Calculated properties

* La1 Li1 O6 Ti2 (Pmm2), Hf-for-Ti substitution, 1 in 8: GGA-PBEsol substitution energy E_sub -0.5 eV
* KNaGeF6 (F-43m): GGA-PBE mean atomic volume 16 Å³ per atom
* RuFeS4 (P2/m), neutral Fe vacancy, under +1.5% of biaxial strain in the (010) plane (on the ordered crystal's own axes), 24-atom cell, from the pure elements: PET-OMat-S (machine-learned potential) formation enthalpy 2.1 eV
* B2 Co1 W2 (Immm), (100) surface plane, 7.9 Å film: GGA-PBEsol DOS near E_F (about ±0.2 eV) 0.629 states/eV per atom
* Hf2 Ni1 Ru1 (Fm-3m), (110) surface plane, 4.5 Å film: GGA-PBE average nearest-neighbor distance ⟨d_NN⟩ 2.599 angstrom, separation of the film's two opposite outermost atomic planes 2.314 angstrom, minimum nearest-neighbour distance 2.595 angstrom
* W4Mo (C2/m), (110) surface, 12.7 Å film: optB88-vdW DOS near E_F (about ±0.2 eV) 0.725 states/eV per atom
* Al1 Ga1 O4 Zn1 (Imma): GGA-PBEsol crystallographic density D_x 5.394 g cm⁻³, average nearest-neighbor distance ⟨d_NN⟩ 1.937 angstrom, lattice parameter a 5.774 angstrom, unit cell dimension b 5.849 angstrom, unit-cell edge length c 8.243 angstrom, mean Ga–neighbor distance (6 nearest neighbors) 1.988 angstrom
* Ga1 In1 S1 Te1, sheet: PET-OMAD-S (machine-learned potential) average two-dimensional elastic modulus E_2D 35.51 N/m
* rock-salt MgO, (110) surface plane, 14.9 Å film: r²SCAN CBM depth below vacuum 2.1 eV [measured: MgO (Fm-3m): electron affinity = 1 eV]
* hexagonal H4NF, (10-10) surface plane, 11.3 Å film: r²SCAN calculated band gap E_g 6.4 eV
* Al1 Nb1 O4 (Cmmm), (010) surface plane, 6.5 Å film: GGA-PBE calculated min. direct gap 2.922 eV
* Hf2 Lu1 Zr1 (P-6m2): MACE-MPA-0 (machine-learned potential) formation energy 0.1 eV per atom
* HfZrGe2 (Pmmn), (100) surface, 6.0 Å film: GGA-PBE surface energy 1.6 J/m2
* Ga1 Ge2 Sb1 Te5 (P3m1), In-for-Ge substitution (site 1 of 2), 12.5% In: DFT-LDA DOS near E_F (about ±0.4 eV) 0.311 states/eV per atom
* Al1 Hf1 (P4/mmm), Nb-for-Hf substitution, 25% Nb: r²SCAN DOS near E_F (about ±0.4 eV) 0.578 states/eV per atom
* As5 Ga3 In2 (P1), neutral In on the As site (site 1 of 5), 30-atom cell: GGA-PBEsol (remark: doubtful) net spin magnetization integrated over the cell 0.444 μB, maximum spin magnetic moment on a single atom 0.068 μB